Calculated properties

According to DFT (r2SCAN), Ag4TeO5 (001) (I4/m) (5.9 Å film) (remark: doubtful: the gap is so narrow that the bands may be crossed or inverted) has a computed smallest direct gap of 0.349 eV. At the r2SCAN+SOC level, TlAuI6 (C2/m) shows a computed smallest direct gap of 1.134 eV.